DFT results

Formula  System  Method  Remark  Result
a-SiO2 (4.1 OH/nm²)  reaction O-[C4H12NSi]* + HfI4 → O-HfI3* + [C4H12NSi]I at a full inhibitor layer of bis(dimethylamino)dimethylsilane (bound by SiMe2(NMe2)2 + H* → SiC4H12N* + C2H7N; 2.1 per nm²), 1.45 nm² supercell  optB88-vdW//r2SCAN+rVV10  not checked against measurements; one patch of a glass that a learned potential made; the slab has a lower form  ΔETS (vs. separated reactants) 1.01 eV; energy barrier with respect to the adsorbed state 1.59 eV; ΔE_rxn (separated reactants → adsorbed products) 0.59 eV; energy of the separated products relative to the separated reactants 0.17 eV
Ru(0001) (clean surface)  reaction Ru(tmm)(CO)3 → Ru(tmm)(CO)2* + CO* (Ru(tmm)(CO)3 = tricarbonyl(trimethylenemethane)ruthenium) at a full inhibitor layer of butylphosphonic acid (bound by BuPO3H2 → PC4H10O3* + ½ H2; 5.7 per nm²), less one molecule per cell,, 1.57 nm² supercell  r2SCAN+rVV10  not checked against measurements; from a constrained structure, not a true saddle; the inhibitors move aside, over an unknown barrier; the reference layer relaxed to a lower form  ΔETS (vs. separated reactants) 2.83 eV; energy barrier with respect to the adsorbed state 3.32 eV; ΔETS = ETS(with inhibitor) − ETS(without inhibitor), best site on each surface 6.77 eV
a-Si3N4 with 4.3 NH2/nm² and 4.3 NH/nm²  reaction N-H* + MoO2(acac)2 → N-MoO2(acac)* + Hacac (MoO2(acac)2 = bis(acetylacetonato)dioxomolybdenum) at a full inhibitor layer of acetic acid (bound by AcOH + NH2* → C2H3O2* + NH3; 4.3 per nm²), less one molecule per cell,, 1.16 nm² supercell  optB88-vdW//r2SCAN+rVV10  not checked against measurements; its edge-sharing tetrahedra may be unusually reactive; one patch of a glass that a learned potential made; the slab has a lower form  ΔETS (vs. separated reactants) 0.22 eV; ΔETS = ETS(with inhibitor) − ETS(without inhibitor), best site on each surface 0.87 eV; ΔE_rxn (separated reactants → adsorbed products) -0.89 eV; energy of the separated products relative to the separated reactants -0.15 eV
a-HfO2 (6.7 OH/nm²)  reaction O-H* + HfCp2Me2 → O-Hf(C5H5)2Me* + CH4 (HfCp2Me2 = bis(cyclopentadienyl)dimethylhafnium) at a full inhibitor layer of butanethiol (bound by BuSH + OH* → C4H9S* + H2O; 3.3 per nm²), 1.19 nm² supercell  r2SCAN+rVV10  not checked against measurements; a spectator ligand has slipped on or left its metal; a surface atom is drawn up, over an unknown barrier; an unconfirmed saddle; one patch of a glass that a learned potential made  ΔETS (vs. separated reactants) 1.69 eV; energy barrier with respect to the adsorbed state 2.40 eV; ΔETS = ETS(with inhibitor) − ETS(without inhibitor), best site on each surface 2.12 eV
bare Mo(110)  reaction [C4H9S]* + Ru(EtCp)2 → EtCp* + [C4H9S]Ru(EtCp) (Ru(EtCp)2 = bis(ethylcyclopentadienyl)ruthenium) at a full inhibitor layer of butanethiol (bound by BuSH → C4H9S* + ½ H2; 5.9 per nm²), less one molecule per cell,, 1.54 nm² cell  rev-vdW-DF2//r2SCAN+rVV10  not checked against measurements; a structure isn't fully relaxed; from a constrained structure, not a true saddle  ΔETS (vs. separated reactants) 4.71 eV; energy barrier with respect to the adsorbed state 5.32 eV
amorphous Al2O3 with 7.2 × 10¹⁴ F atoms/cm²  reaction F* + MoOCl4 → MoOFCl4* (bound by one of its O in the place of that F), 1.11 nm² supercell  ωB97M-V//r2SCAN+rVV10  r2SCAN+rVV10 missed its lab check on barriers; one patch of a glass that a learned potential made; the slab has a lower form  ΔETS (vs. separated reactants) 0.06 eV
W(110) (clean surface)  reaction MoCl5 → MoCl4* + Cl* at a full inhibitor layer of 1,2-ethanedithiol (bound by ethanedithiol → C2H4* + 2 S* + H2; 2.0 per nm²), less one molecule per cell,, 1.48 nm² supercell  r2SCAN+rVV10  not checked against measurements; the inhibitors move aside, over an unknown barrier  ΔETS (vs. separated reactants) -5.14 eV; energy barrier with respect to the adsorbed state 0.37 eV; ΔETS = ETS(with inhibitor) − ETS(without inhibitor), best site on each surface 1.62 eV; ΔE_rxn (separated reactants → adsorbed products) -6.33 eV
clean TiN(100) surface  reaction iPrOH → C3H7O* + H* (by C-H scission, on the surface's metal atoms; iPrOH = isopropanol), 1.16 nm² supercell  RPBE//r2SCAN+rVV10  r2SCAN+rVV10 missed its lab check on barriers  ΔETS (vs. separated reactants) 2.12 eV